Bi2AsS2 (C2/m), (20-1) surface; r2SCAN+D4; VBM depth below vacuum: 4.2 eV
CaRuO₄ (Pbcn, orthorhombic), (111) face; r2SCAN; VBM depth below vacuum: 5.9 eV